Simulation summary

An H atom (neighbours In at 1.81 Å (which has 3 O), In at 2.21 Å (5 O); nearest O at 2.70 and 2.77 Å) at an O vacancy holding one H (charge +1; as H on metal; the missing O was bonded to 3 In and 1 Zn; nearest metals In at 2.1 Å, In at 2.3 Å, In at 2.4 Å, Zn at 2.4 Å and Zn at 3.0 Å) in am-InGaZnO4 was studied in LAK on r2SCAN geometries (remark: such values missed their lab check, which had only other elements; a learned potential made the glass), where its C_Q(²H) equals 0.051 MHz and its EFG asymmetry parameter η equals 0.14.